Simulation summary

* TiO2(001) (anatase, hydroxylated, terminal OH at 4.7 nm⁻²), surface Ti atom (bonded to 5 O, and to F of the adsorbate; 1.7 Å below the adsorbate-free surface's top heavy atom; Ti-O 1.75 to 2.14 Å, Ti-adsorbate F 2.03 Å) beside intact adsorbed MoF6, coverage 0.78 per nm²: PBEsol ΔSCF on r2SCAN+rVV10 geometries (remark: its lab check passed, but had no case like this; the real surface's full reconstruction is left out; its calibration, in a metal, may not carry over; at best metastable, as a reacted form is lower; less sure for a transition metal in a compound) Ti 2p3/2 core ionization energy (relative to the vacuum level of the surface with no adsorbate, calibrated using one experimental peak) 463.07 eV
* TiN(100) (clean surface), surface Ti atom (bonded to 5 N and H; 0.1 Å below the adsorbate-free surface's top heavy atom; one of 3 alike) beside the adsorbed product of the step SiH3(NSi2H6) → SiH3* + NSi2H6*, coverage 0.86 per nm²: r2SCAN ΔSCF on r2SCAN+rVV10 geometries (remark: its lab check passed, but had no case like this; the program warned about the relaxation's electronic state; its calibration, in a metal, may not carry over; the product may have lower forms) Ti 2p3/2 binding energy (referenced to the Fermi level, calibrated to one measured line) 454.77 eV